First-principles data

Task: estimate the HSE06 ΔSCF on r2SCAN+rVV10 geometries result for a surface O atom (bonded to Si, and to Hf of the adsorbate; 0.4 Å below the adsorbate-free surface's top heavy atom) beside the adsorbed product of the step O-HfCl3* + iPrOH → O-HfCl2(OiPr)* + HCl (earlier: HfCl4 binds at O-H and loses Cl as HCl) on α-cristobalite SiO2(101) with 4.9 single silanols per nm² (coverage 0.61 per nm²) (remark: its lab check passed, but had no case like this; the product may have lower forms).
Answer: O 1s XPS binding energy referred to the vacuum level of the surface before adsorption and calibrated to a single measured peak 537.02 eV and O 1s binding energy shift relative to the substrate peak -0.93 eV

Task: estimate the HSE06 ΔSCF on r2SCAN+rVV10 geometries result for a surface O atom (bonded to Ga, and to W of the adsorbate; 0.2 Å below the adsorbate-free surface's top heavy atom) beside intact adsorbed WF6 on bare a-InGaZnO4 (adsorbed at an areal density of 0.86/nm²) (remark: its lab check passed, but had no case like this; one small patch, and a learned potential made the glass; partly dissociated, with a bond stretched by over 18%; a bond of the surface opens).
Answer: O 1s XPS binding energy referred to the vacuum level of the surface before adsorption and calibrated to a single measured peak 538.08 eV and O 1s binding energy shift relative to the substrate peak 2.04 eV

Q: What does PBEsol ΔSCF on r2SCAN+rVV10 geometries give for a surface O atom (bonded to 2 Zr, and to Mo of the adsorbate; 0.2 Å above the adsorbate-free surface's top heavy atom) beside the adsorbed product of the step MoO2Cl2 → MoO2Cl* + Cl* on pristine monoclinic ZrO2(-111) (adsorbed at an areal density of 0.75/nm²) (remark: its lab check passed, but had no case like this; the product may have lower forms)?
A: The O 1s XPS binding energy referred to the vacuum level of the surface before adsorption and calibrated to a single measured peak is 536.29 eV and the O 1s binding energy shift relative to the substrate peak is 0.95 eV.

Task: estimate the RPBE ΔSCF on r2SCAN+rVV10 geometries result for an O atom (in C3H7O; bonded to C, and to 3 Ru of the surface) of reacted acetone (turned into C3H7O (with H from the slab, on Ru)) on Ru(0001) with one fcc-bound H atom per top-layer Ru atom (adsorbed at an areal density of 0.99/nm²) (remark: other products may be lower).
Answer: O 1s BE (vs. EF, one-point calibration to experiment) 531.21 eV